First-principles data

r2SCAN+rVV10 predicts that the band of the Si-O stretch of OH bonded to Si (mixed with the motion of the slab's own bonds; bend of OH bonded to Si; the higher in wavenumber of 2 such; 2 modes per cell) at the reacting site after the step O-HfBr3* + H2O → O-HfBr2(OH)* + HBr (earlier: HfBr4 binds at O-H and loses Br as HBr) on α-cristobalite SiO2(101) with 4.9 single silanols per nm² (1.6 nm² cell) (remark: not checked against measurements; the product may have lower forms) has a per-cell infrared absorption intensity for light polarized normal to the surface of 9.0 km/mol.